DFT results

Pt2InGe2 in C2/m by r2SCAN => density of states at the Fermi level 0.23 per eV per atom
NbCr2 in P63/mmc by r2SCAN => density of states at the Fermi level 0.88 per eV per atom
GeSi<sub>2</sub>P<sub>4</sub> in P-42m by r2SCAN => density of states at the Fermi level 0.009 per eV per atom
VMnAlC in P-3m1 by r2SCAN => density of states at the Fermi level 0.45 per eV per atom
Gd<sub>4</sub>B<sub>3</sub>C<sub>4</sub> in P2/m by r2SCAN => density of states at the Fermi level 0.16 per eV per atom
Zr4ZnAl in I422 by r2SCAN => density of states at the Fermi level 0.66 per eV per atom
Y3Pt2AuZn3 in P-62m by r2SCAN => density of states at the Fermi level 0.65 per eV per atom
WPd<sub>8</sub> in I4/mmm by r2SCAN => density of states at the Fermi level 0.65 per eV per atom
Nb<sub>5</sub>VSn<sub>2</sub> in P-4m2 by r2SCAN => density of states at the Fermi level 0.97 per eV per atom
Ta<sub>4</sub>VW<sub>3</sub> in Pmmm by r2SCAN => density of states at the Fermi level 0.76 per eV per atom
Y<sub>5</sub>CuSe<sub>4</sub> in C2/m by r2SCAN => density of states at the Fermi level 0.37 per eV per atom
La<sub>2</sub>Au<sub>3</sub>Sb in Fmmm by r2SCAN => density of states at the Fermi level 0.37 per eV per atom